Task: estimate the r2SCAN ΔSCF on r2SCAN+rVV10 geometries result for an N atom (in C12H30HfN3; bonded to 2 C and Hf; accepting an H bond from N; one of 3 alike) of the adsorbed product of the step N-H* + Hf(NEt2)4 → N-Hf(NEt2)3* + HNEt2 on β-Si3N4(0001) with 6.0 NH2 and 6.0 NH per nm² (coverage 0.67 per nm²) (remark: not checked against measurements; the product may have lower forms).
Answer: initial-state part of the N 1s shift (relative to N bonded to 2 C and Hf in gaseous Hf(NEt2)4) -0.54 eV